DFT results

1. trigonal ordered W0.5Mo0.5S1.5Te0.5 in P3m1, W_Mo (q = 0) center (site 2 of 2), supercell size: 48 atoms: DFT (LDA) theoretical electronic gap between occupied and empty levels 0.000 eV
2. tetragonal CuKH3 in I4/mcm, Ba_K center, substituted fraction x = 1/8: DFT-r2SCAN theoretical electronic gap between occupied and empty levels 0.000 eV
3. orthorhombic TiSi3O8 in Immm, As_O center (site 2 of 3), substituted fraction x = 1/24: r2SCAN+rVV10 theoretical electronic gap between occupied and empty levels 0.555 eV
4. trigonal ordered Ge0.75Si0.25 in P3m1: GFN1-xTB (tight binding) theoretical electronic gap between occupied and empty levels 0.000 eV
5. orthorhombic InAgCs2Br3Cl3 in Fmm2, V_Cl (q = 0) center (4-fold site), supercell size: 30 atoms: DFT-PBEsol theoretical electronic gap between occupied and empty levels 0.000 eV, theoretical width of the largest electronic gap close to EF 0.390 eV
6. HfSiC2 in P3m1, P substituting for C (next to 1 Si), 1 in 16: PBE0 theoretical electronic gap between occupied and empty levels 1.034 eV, total spin moment per cell 1 μB, maximum atom-resolved spin moment 0.135 μB
7. monoclinic Au2P3 in C2/m, As_P center (3-fold site), As doping level: 8.33%: DFT-HSE06 theoretical electronic gap between occupied and empty levels 0.153 eV
8. trigonal ordered MoS0.25Te1.75 in P3m1, Sb_Mo center (site 2 of 4), substituted fraction x = 1/12: rev-vdW-DF2 theoretical electronic gap between occupied and empty levels 0.000 eV, theoretical width of the largest electronic gap close to EF 0.207 eV
9. rhombohedral OsSi in R3, V_Si (q = 0) center (4-fold site), 32-atom supercell at +1% (111) epitaxial strain: revTPSS theoretical electronic gap between occupied and empty levels 0.000 eV
10. zinc-blende InN: r2SCAN+rVV10 theoretical electronic gap between occupied and empty levels 0.000 eV
11. trigonal ordered InSe0.75S0.25 in P3m1, Bi_Se center (site 2 of 3), Bi doping level: 16.7%: optB86b-vdW theoretical electronic gap between occupied and empty levels 0.000 eV
12. In2GaPAs2 in P3m1: DFT-PBE theoretical electronic gap between occupied and empty levels 0.000 eV
13. CdIn2O4 in Imma, neutral O interstitial, 28-atom cell: revPBE+D3(BJ) theoretical electronic gap between occupied and empty levels 0.000 eV
14. rhombohedral ordered Cd0.5Hg0.5S in R3m: DFT-PBEsol theoretical electronic gap between occupied and empty levels 0.059 eV
15. InAl2Sb2As in P3m1, neutral Sb vacancy (next to 4 Al), 24-atom cell: DFT-PBE theoretical electronic gap between occupied and empty levels 0.000 eV
16. rhombohedral Sc3Y2N5 in R-3m: revPBE theoretical electronic gap between occupied and empty levels 0.000 eV
17. trigonal Hg2MgSeTe2 in P3m1: DFT-r2SCAN theoretical electronic gap between occupied and empty levels 0.000 eV
18. trigonal SnZrSe4 in P-3m1, In_Sn center, substituted fraction x = 1/4: PBE+D3(BJ) (remark: doubtful: the moment doesn't fit the electron count, so bands are partly filled on this k-mesh) theoretical electronic gap between occupied and empty levels 0.000 eV
19. TiS3 in P21/m, Sc substituting for Ti, 25% Sc: PBE+D3(BJ) theoretical electronic gap between occupied and empty levels 0.000 eV
20. trigonal AlIn2N3 in P3m1, O_N center (site 6 of 6), substituted fraction x = 1/18: DFT-PBEsol theoretical electronic gap between occupied and empty levels 0.000 eV
21. monoclinic NbS2Cl2 in C2/m, Li_i (q = 0) center, supercell size: 30 atoms: PBE+D3(BJ) theoretical electronic gap between occupied and empty levels 0.000 eV
22. monoclinic ordered NbAs0.5P0.5 in Pc, W_Nb center (site 2 of 2), substituted fraction x = 1/16: DFT-PBEsol theoretical electronic gap between occupied and empty levels 0.000 eV
23. trigonal ordered Hf0.5Zr0.5S0.5Se1.5 in P3m1, V_S (q = 0) center, 24-atom supercell at +0.75% (0001) epitaxial strain: PBE+D3(BJ) (remark: doubtful: the moment doesn't fit the electron count, so bands are partly filled on this k-mesh) theoretical electronic gap between occupied and empty levels 0.000 eV
24. Cd3SSe2 in Cm, As substituting for S (site 1 of 2), 1 in 6: DFT (LDA) (remark: doubtful: the moment doesn't fit the electron count, so bands are partly filled on this k-mesh) theoretical electronic gap between occupied and empty levels 0.000 eV
25. Zr2Sn2S5Se3 in Cm, neutral Se-on-Sn antisite (next to 4 S and 2 Se), 24-atom cell: DFT (LDA) theoretical electronic gap between occupied and empty levels 0.000 eV
26. monoclinic ordered Ge0.1Si0.9 in Cm, V_Si (q = 0) center (site 9 of 9), supercell size: 30 atoms: DFT-PBE theoretical electronic gap between occupied and empty levels 0.000 eV
27. trigonal Al2In4P3Sb3 in P3m1: DFT-HSE06 theoretical electronic gap between occupied and empty levels 0.174 eV
28. CuPt-ordered In0.5Ga0.5As in R3m, Sn_Ga center, substituted fraction x = 1/7: r2SCAN+D3(BJ) theoretical electronic gap between occupied and empty levels 0.000 eV
29. orthorhombic Si5CGe4 in Imm2, Bi_Ge center (site 1 of 2), Bi doping level: 12.5%: DFT-PBEsol theoretical electronic gap between occupied and empty levels 0.000 eV
30. hexagonal Al2GaN3 in P63mc, Si_Ga center, Si doping level: 25%: PBE+D2 theoretical electronic gap between occupied and empty levels 0.000 eV
31. InGa3As4 in P-43m, Pb substituting for In, 1 in 4: DFT-PBEsol theoretical electronic gap between occupied and empty levels 0.000 eV
32. GeSi3 in P-6m2, P substituting for Si (site 1 of 3), 1 in 24: DFT-r2SCAN theoretical electronic gap between occupied and empty levels 0.000 eV